We ran r2SCAN on UScC2 (space group R-3m) and found that its atomic volume is 14.5 A^3/atom.

We ran r2SCAN on Sr5Au4 (space group P2_1/c) and found that its atomic volume is 31.4 A^3/atom.